[r²SCAN+rVV10//rev-vdW-DF2] solid Mg(C8H20N2)(hfac)2 (C8H20N2 has SMILES CCN(CC)CCN(C)C), molecular crystal, sp. gr. P21/c, Z_prim = 4, one ordered configuration of the disordered crystal (remark: the same calculation in rev-vdW-DF2 missed its lab check on differences between like compounds): sublimation enthalpy ΔH_sub at 298 K = 134.6 kJ/mol
[r²SCAN+rVV10//rev-vdW-DF2] solid C15H30N3O6Sb (SMILES CCN(CC)C(=O)[O][Sb]([O]C(=O)N(CC)CC)[O]C(=O)N(CC)CC), molecular crystal, space group R-3, 2 formula units per primitive cell (remark: the same calculation in rev-vdW-DF2 missed its lab check on differences between like compounds): sublimation enthalpy ΔH_sub at 298 K = 188.6 kJ/mol